Calculated properties

Crystal & Space group & Method & Remark & Elastic tensor component C$_{11}$ [GPa] & Elastic tensor component C$_{12}$ [GPa] & Elastic tensor component C$_{44}$ [GPa] \\
\hline
cubic RuRh$_2$In & Fm$\bar{3}$m, cubic & DFT (PBEsol) & doubtful: the cell is unstable against strain in DFT & 135.0 & 239.5 & 90.72 \\